Computed values

Q: What does HSE06 give for Ga2GeSe (I-42d)?
A: The theoretical E_gap is 1.3 eV.

Q: What does r²SCAN give for ordered Ba0.5Sr0.5C2 (Cmmm)?
A: The net spin moment is 0.0 μB per atom.

Q: What does r2SCAN, from the Fermi surface give for KBaNb2O6 (Fm-3m)?
A: The ⟨ωp⟩ is 3.83 eV.

Task: estimate the Boltzmann equation in r2SCAN, with Be's mass set to 24.3 result for Be6GeO8 (P-42m) (temperature: 300, mass of: Be, mass: 24.3).
Answer: r2SCAN Boltzmann-transport lattice thermal conductivity κ_lat at 300 K, averaged over x, y and z, with the mass of one element artificially changed 49.06 W/m·K, lattice thermal conductivity along the most conductive direction at 300 K (BTE, r2SCAN, atomic mass of one element changed) 50.98 W/m·K, κ_lat along the lowest-conductivity axis (T = 300 K, BTE, r²SCAN, mass of one atomic species changed) 45.23 W/m·K, lattice thermal conductivity anisotropy κ_max/κ_min at 300 K with one element's mass changed (BTE, r2SCAN) 1.13, isotopically pure average lattice thermal conductivity at 300 K (r2SCAN, BTE, one element's mass changed) 50.81 W/m·K and r²SCAN BTE mode-averaged phonon linewidth normalized by frequency at 300 K with mass substitution on one element 0.39 %

Q: What does r²SCAN give for the Ca6Sn2NH(111) surface (Fm-3m) (remark: may be polar)?
A: The surface formation energy is 0.8 J/m^2.

Task: estimate the r2SCAN+rVV10 result for the Sc3In3Te4I4(10-14) surface (R3m) (remark: perhaps lowered by a distortion).
Answer: surface formation energy 0.3 J/m^2

Q: What does Boltzmann equation in r2SCAN give for ordered BeGe0.5Si0.5N2 (I-42m) (temperature: 300)?
A: The r2SCAN BTE lattice thermal conductivity at 300 K, averaged over x, y and z is 100.94 W/m·K, the minimum over directions of the r2SCAN lattice thermal conductivity (LTC) at 300 K is 82.0 W/m·K, the r2SCAN Boltzmann-transport lattice thermal conductivity anisotropy (highest/lowest direction) at 300 K is 1.35, the mean relative phonon linewidth at 300 K (BTE, r2SCAN) is 0.19 % and the proportion of κL due to wave-like phonon tunnelling at 300 K (Boltzmann equation, r2SCAN) is 0.13 %.

Task: estimate the r2SCAN+rVV10 result for wurtzite BP.
Answer: ρ_calc 2.98 g/cm³ and E_coh 5.41 eV per atom
When BP (F-43m) is measured, the cohesive energy is 5.04 eV per atom (heats of formation). When BP (cubic, F-43m) is measured, the density is 2.97 g/cm³.

Q: What does r2SCAN+rVV10 give for Cu3In (Pmmn)?
A: The bulk modulus is 131 GPa.

Q: What does r²SCAN give for Ni4Zn3Al (I4/mmm)?
A: The net spin moment is 0.0 μB per atom.

Q: What does r²SCAN give for Li4CdGa2 (R-3m)?
A: The cell volume per atom is 16 Å^3/atom.

Q: What does Boltzmann equation in PET-MAD, on a structure that the potential relaxed and DFT didn't give for NaAg3Sn4Ge3Si3As12 (R3) (temperature: 300)?
A: The average κL at 300 K (MLIP, BTE) is 0.90 W/m·K, the highest principal lattice thermal conductivity at 300 K from the Peierls–Boltzmann equation with a machine-learned force field is 0.96 W/m·K, the phonon thermal conductivity κph in the direction where it is lowest, from the Boltzmann equation with an ML potential at 300 K is 0.78 W/m·K, the max/min LTC anisotropy at 300 K (MLIP-BTE) is 1.22, the isotopically pure mean κL at 300 K (MLIP, BTE) is 0.90 W/m·K and the MLIP-BTE average phonon linewidth normalized by frequency at 300 K is 2.16 %.

Q: What does r²SCAN give for Mg4Ti2O3N3 (P-3m1)?
A: The formation energy from the elements is -2.3 eV per atom.

Task: estimate the a learned potential, in random cells that it relaxed and DFT didn't result for LiGa2Ge2 (I-42d) (pair: Ga Ge).
Answer: E_ord (MLIP energies, cells relaxed with the MLIP and not DFT) 27 meV per atom

Task: estimate the r²SCAN result for the Ti3SnO(130) surface (Cmcm).
Answer: WF 3.9 eV

Q: What does r²SCAN give for DyMnNi4 (F-43m)?
A: The bulk modulus is 149 GPa.

Task: estimate the HSE06 result for Y3RuO6 (R-3).
Answer: theoretical min. direct gap 2.21 eV

Task: estimate the r²SCAN result for ZrSn2O6 (Cmmm) (temperature: 300).
Answer: lattice thermal conductivity along the c axis at 300 K (BTE, r2SCAN) 33.38 W/m·K

Task: estimate the PBEsol, with HSE06's band energies result for BeGa2SnAs4 (I-4) (carriers: electrons) (remark: not converged).
Answer: electron mobility along the highest-mobility axis (full matrix elements) 2400 cm² V⁻¹ s⁻¹, ab-plane electron mobility μe for tetragonal, trigonal or hexagonal symmetry 2400 cm² V⁻¹ s⁻¹, electron mobility along the c axis of a tetragonal, trigonal or hexagonal crystal 2300 cm² V⁻¹ s⁻¹, product of the electron mobility and the 3/2 power of the relative DOS effective mass 310 cm² V⁻¹ s⁻¹ and electron momentum relaxation time 220 fs

Task: estimate the HSE06 result for calcite-type GaBO3 (R-3c).
Answer: formation energy from the elements -2.2 eV per atom

Q: What does r²SCAN give for LaMg2NbN4 (P3121)?
A: The shear elastic modulus is 59 GPa and the Young modulus is 149 GPa.

Task: estimate the r²SCAN result for HBO2 (Cc).
Answer: ρ_calc 2.64 g/cm³, formation energy with respect to competing phases 63 meV per atom and E_coh 5.50 eV per atom
In the lab, HBO2 (cubic, P-43n) shows a density of 2.486 g/cm³ (298 K).

Task: estimate the r²SCAN result for the (100) surface of Mg2Ga (Pnma).
Answer: surface formation energy 0.7 J/m^2

Task: estimate the r2SCAN+U+rVV10 result for beta-TiCl3 (P63/mcm).
Answer: formation energy from the elements -1.9 eV per atom
In experiments on TiCl3 (BiI3 type, R-3), the formation enthalpy is -172.5 kcal/mol (298 K).